Simulation summary

Crystal; Method; Remark; Result
glassy In0.6Zn0.4Ox; r2SCAN+rVV10; a learned potential made the glass; "mean Born charge of In 3.21 e; mean Born charge of O -2.13 e; mean Born charge of Zn 2.12 e"
glassy Hf0.58Sc0.23Al0.19O1.79; r2SCAN+rVV10; "a learned potential made the glass; this method failed its lab check; its conductivities tend to be low"; harmonic (Allen-Feldman) thermal conductivity at 600 K 1.04 W/(m·K)
melt-quenched amorphous Zr-B (30 at.% B, balance Zr); DFT-r2SCAN; "a learned potential made the glass; this method failed its lab check"; total thermal conductivity κ_tot at 600 K 8.67 W/(m·K)
amorphous Hf53Zr47 oxynitride with 25% N; r2SCAN+rVV10; "a learned potential made the glass; this method failed its lab check; its conductivities tend to be low"; harmonic (Allen-Feldman) thermal conductivity at 600 K 1.02 W/(m·K)
glassy silicon aluminum lanthanum oxynitride (Al/(Si+Al+La) = 0.3, La/(Si+Al+La) = 0.29, N/(N+O) = 0.32); r2SCAN+rVV10; a learned potential made the glass; "electronic contribution to the dielectric constant 3.62; static permittivity εs 13.5"
glassy Al0.76Y0.12Zr0.12O1.56; r2SCAN+rVV10; "a learned potential made the glass; this method failed its lab check; its conductivities tend to be low"; harmonic (Allen-Feldman) thermal conductivity at 600 K 1.45 W/(m·K)
glassy Al0.46Ba0.38Hf0.16O1.39; r2SCAN+rVV10; "a learned potential made the glass; this method failed its lab check; its conductivities tend to be low"; "Allen–Feldman thermal conductivity κAF at 300 K 0.570 W/(m·K); thermal diffusivity (300 K) 0.292 mm²/s"
amorphous Si91Y9 oxynitride with 17% N; r2SCAN+rVV10; "a learned potential made the glass; this method failed its lab check; its conductivities tend to be low"; "harmonic (Allen-Feldman) thermal conductivity at 100 K 0.419 W/(m·K); harmonic (Allen-Feldman) thermal conductivity at 150 K 0.603 W/(m·K); harmonic (Allen-Feldman) thermal conductivity at 200 K 0.735 W/(m·K); harmonic (Allen-Feldman) thermal conductivity at 250 K 0.832 W/(m·K); harmonic (Allen-Feldman) thermal conductivity at 400 K 1.01 W/(m·K); harmonic (Allen-Feldman) thermal conductivity at 500 K 1.07 W/(m·K)"
amorphous Hf54Mg31Al15 oxynitride with 35% N; DFT-r2SCAN; a learned potential made the glass; ε(0) 17.785
amorphous Ge28As27Te26S19; r2SCAN+rVV10; a learned potential made the glass; mass density (ρ) 4.62 g/cc
amorphous Si54B23Ca18Al5 oxide; r2SCAN+rVV10; a learned potential made the glass; "harmonic heat capacity at 500 K 0.987 J/g·K; harmonic heat capacity at 600 K 1.05 J/g·K"
glassy Si0.58Al0.33Ca0.09O1.75; r2SCAN+rVV10; "a learned potential made the glass; this method failed its lab check; its conductivities tend to be low"; "Allen–Feldman thermal conductivity κAF at 300 K 0.947 W/(m·K); thermal diffusivity (300 K) 0.499 mm²/s"
glassy Si-B (36 at.% B, balance Si, ρ = 2.424 g/cm³); r2SCAN+rVV10; "a learned potential made the glass; this method failed its lab check; its conductivities tend to be low"; "Allen–Feldman thermal conductivity κAF at 300 K 0.743 W/(m·K); thermal diffusivity (300 K) 0.376 mm²/s"
glassy In0.87Ge0.13O1.57; r2SCAN+rVV10; a learned potential made the glass; "mean Born charge of Ge 3.44 e; mean Born charge of In 3.26 e; mean Born charge of O -2.10 e"
glassy Hf0.54Sr0.25Nb0.21O1.86; DFT-r2SCAN; a learned potential made the glass; ε(0) 16.810
amorphous Al91Si9 oxide; r2SCAN+rVV10; a learned potential made the glass; "electronic contribution to the dielectric constant 2.80; static permittivity εs 9.07"